With optB88-vdW//rev-vdW-DF2, we obtain for Zr(CH3)2* → Zr(CH2)(CH3)* + H* on D0₂₃-ZrAl3(110), Al-terminated (remark: the same calculation in rev-vdW-DF2 missed its lab check; the barrier may be too low, as DFT didn't follow the whole path) an Ea from the adsorbed reactant of 0.93 eV.

With RPBE//rev-vdW-DF2, we obtain for the reaction Rh(hfac)(CO)2* → Rh(hfac)(CO)* + CO* on Rh(100) (hfac: hexafluoroacetylacetonate) an Ea from the adsorbed reactant of 0.19 eV and an ETS − E(gas-phase reactant) of -1.18 eV.

With optB88-vdW//rev-vdW-DF2, we obtain for the splitting of surface-bound HCHO into surface-bound CH2 and one O adatom on Ru(0001) with C6H5C2H5 preadsorbed at an areal density of 1.3 nm⁻² (1.59 nm² cell, PhEt: ethylbenzene) (remark: the same calculation in rev-vdW-DF2 missed its lab check on clean surfaces' barriers) an Ea from the adsorbed reactant of 0.89 eV and an activation barrier for the back reaction starting from separately adsorbed products of 1.93 eV.

Calculations on the reaction AlH3(N(CH3)3)* → AlH3* + N(CH3)3* on Ir(111) precovered with 3.1 acac per nm² (1.61 nm² cell, acac: acetylacetonate) with rev-vdW-DF2 (remark: this method missed its lab check on clean surfaces' barriers; a bond is so stretched that an adsorbate may be little more than its pieces; the layer rearranges into a higher form than its reference, and a lower one may exist; an adsorbed state may be short-lived; it may split as it lands; the layer has a lower arrangement that the search missed; the barrier may be far too high, as the path may not begin at the reactant's lowest pose; the search may have missed a lower arrangement of the layer; only an estimate, as no saddle converged) yield an Ea from the adsorbed reactant of 1.56 eV.

Calculations on the reaction Hf(N(CH3)2)3(NH3)* = Hf(N(CH3)2)3* + NH3* on the HfN(100) surface terminated by Hf/N with RPBE//rev-vdW-DF2 (remark: the barrier may be too low, as DFT didn't follow the whole path) yield an Ea from the adsorbed reactant of 1.10 eV.

Calculations on the reaction acac* → CH3C(CH)O* + CH3CO* on Al/Cu-terminated η2-CuAl(001) (axes b < c < a) (acac: acetylacetonate) with optB88-vdW//rev-vdW-DF2 (remark: the same calculation in rev-vdW-DF2 missed its lab check) yield an Ea from the adsorbed reactant of 0.38 eV.

With RPBE//rev-vdW-DF2, we obtain for SiH3Cl* → SiH2Cl* + H* on Br-precovered, Si-terminated tetragonal MoSi2(112) (6.5 Br/nm²) (surface cell area 1.24 nm²) (remark: the surface itself rearranges; the layer has a lower arrangement that the search missed; the barrier may be too high, as the path starts above the reactants' lowest state; the layer rearranges into a higher form than its reference, and a lower one may exist; the reactant is unbound in this method, so this means little) an Ea from the adsorbed reactant of 1.68 eV.

With r2SCAN+rVV10//rev-vdW-DF2, we obtain for the reaction Sc(MeCp)3* → Sc(MeCp)2* + (MeCp)* on Al/Sc-terminated Al3Sc(111) precovered with 2.5 CH3CH(CH2)CH3 per nm² (surface cell area 2.03 nm²) (remark: the same calculation in rev-vdW-DF2 missed its lab check on clean surfaces' barriers; the barrier may be too high, as the path starts above the reactants' lowest state; only an estimate, as no saddle converged) an Ea from the adsorbed reactant of 1.40 eV.

With RPBE//rev-vdW-DF2, we obtain for the reaction Al(acac)I* → AlI* + acac* on Al-terminated Ni2Al3(10-11) (acac: acetylacetonate) an Ea from the adsorbed reactant of 0.86 eV.

With RPBE//rev-vdW-DF2, we obtain for the surface reaction CH2C(O)CHCO_ads → CH2C(CH)O_ads + CO_ads over Pt(111) an Ea from the adsorbed reactant of 0.64 eV.

With rev-vdW-DF2, we obtain for CH3CH2OH(a) → CH2CH2OH(a) + H(a) on the Mo(110) surface with a preadsorbed oxygen density of 10.7 atoms/nm² (surface cell area 1.12 nm²) (remark: this method missed its lab check on clean surfaces' barriers; the layer has a lower arrangement that the search missed; the layer rearranges into a higher form than its reference, and a lower one may exist) an Ea from the adsorbed reactant of 1.00 eV and a ΔEa,app (covered − clean), with gas-phase reference states of 0.13 eV.

Calculations on MoO* → Mo* + O* on Si-terminated Mo3Si(110) with 14.8 Si/nm² preadsorbed (surface cell area 1.35 nm²) with r2SCAN+rVV10//rev-vdW-DF2 (remark: the same calculation in rev-vdW-DF2 missed its lab check on clean surfaces' barriers; the surface itself rearranges; an adsorbed state may be short-lived; the layer has a lower arrangement that the search missed; the barrier may be too high, as the path starts above the reactants' lowest state; the saddle has no imaginary mode on a rigid slab; a lower path, on which other bonds change too, may exist) yield an Ea from the adsorbed reactant of 0.67 eV.